crystal & symmetry & case & method & ΔE$_{f}$ [eV atom⁻¹] & observed \\
\hline
ZrSn$_{2}$O$_{4}$ & C2/m & - & r2SCAN+rVV10 & -2.17 & - \\
AlGe5 & Pmma & no spin & DFT-r2SCAN & 0.05 & - \\
Co$_{5}$Ge$_{2}$ & C2/m & - & DFT-r2SCAN & 0.06 & - \\
Ag$_{2}$Se & P4$_{2}$/m & no spin & DFT-HSE06 & -0.17 & Ag2Se (P212121): formation enthalpy = -38 kJ/mol (298 K) \\
Li4Tc2ON4 & Pmma & - & DFT-HSE06 & -0.77 & - \\
YNb$_{3}$C$_{3}$ & P1 & - & DFT-PBEsol & -0.60 & - \\
Ti$_{3}$Ta$_{2}$N$_{4}$ & P$\bar{3}$m1 & - & DFT-r2SCAN & -1.61 & - \\
SrGa$_{2}$O$_{3}$Se & P$\bar{3}$1c & - & r2SCANh & -2.16 & - \\
ScMnInBi3 & P2 & - & r2SCAN+rVV10 & -0.17 & - \\
Ca$_{3}$TiO$_{5}$ & P2$_{1}$/m & - & DFT-r2SCAN & -3.33 & - \\
Ti$_{3}$AlP$_{4}$ & P$\bar{3}$m1 & - & r2SCAN+rVV10 & -1.10 & - \\
Zr$_{4}$C$_{3}$ & C2/m & - & DFT-r2SCAN & -0.93 & - \\
Cu2Zn3S4 & Cm & - & r2SCAN+rVV10 & -0.70 & - \\
LiBeTiF$_{7}$ & R3 & - & r2SCAN+U & -3.50 & - \\
Sr$_{15}$Ni$_{5}$O$_{24}$ & Pmmm & - & DFT-r2SCAN & -2.41 & - \\
TaRh3Ge3 & P1 & - & DFT-r2SCAN & -0.46 & - \\
BaSnS$_{3}$ & Pnma & - & r2SCAN+rVV10 & -1.37 & - \\
W$_{9}$C & C2/m & - & DFT-r2SCAN & 0.04 & - \\
ZrTa$_{3}$Fe$_{7}$Co & P3m1 & - & DFT-r2SCAN & -0.10 & - \\
MnNi2Bi & Pmmn & - & r2SCAN+rVV10 & -0.11 & - \\
La$_{2}$CuMnO$_{6}$ & P$\bar{1}$ & - & r2SCAN+U & -2.71 & - \\
CuSiO$_{3}$ & Pbcm & - & r2SCAN+U & -2.16 & - \\
BPF$_{6}$ & P3 & - & r2SCAN+rVV10 & -2.75 & - \\
Ti$_{2}$V$_{3}$P$_{5}$ & C222$_{1}$ & - & r2SCAN+rVV10 & -1.05 & - \\
Cu$_{2}$Zr$_{6}$O$_{13}$ & P$\bar{1}$ & no spin & DFT-r2SCAN & -3.19 & - \\
ScCr$_{3}$As$_{3}$ & P4/nmm & - & r2SCAN+rVV10 & -0.46 & - \\
MoN & Pm-3m & - & DFT-r2SCAN & -0.44 & MoN (phase not stated): formation enthalpy = -70 kJ/mol \\
AcFeGe$_{2}$ & Cmcm & - & DFT-r2SCAN & -0.49 & - \\
Fe$_{7}$CoB$_{16}$ & Pm & - & DFT-r2SCAN & -0.12 & - \\
Tl2WSe4 & Pnma & - & DFT-r2SCAN & -0.48 & - \\
monoclinic FeMoO4F & C2/c & - & DFT-r2SCAN & -2.08 & - \\
La6Co5GeC5 & Pmmm & - & DFT-r2SCAN & -0.27 & - \\